SrGaB2O6 in R-3, rhombohedral, (0001) in-plane biaxial strain of +1%, no out-of-plane cell relaxation | DFT (PBEsol) | N(E) within ~0.2 eV of E_F: 0.727 states/eV per atom | strain-induced change in total energy: 2.199 meV atom⁻¹ | average in-plane stress (tensile positive): 2.905 GPa
Mn2InP2 in Cmmm, orthorhombic, same cell size and shape as Mn2InB2 | AM05 | N(E) within ~0.2 eV of E_F: 0.537 states/eV per atom
Cu2Ag2Zn in I4/mmm | optB86b-vdW | N(E) within ~0.2 eV of E_F: 0.282 states/eV per atom
HfPt in P2_1/m, monoclinic | hybrid DFT (HSE06) | N(E) within ~0.2 eV of E_F: 0.401 states/eV per atom | average band velocity magnitude at E_F: 4.379 10⁵ m/s